Calculated properties

When the (100) surface of Co₂HfSi₂ (space group I4/mmm) (7.4 Å film) is calculated with DFT-PBEsol, the density of states within about 0.2 eV of the Fermi energy is 0.967 states/eV per atom.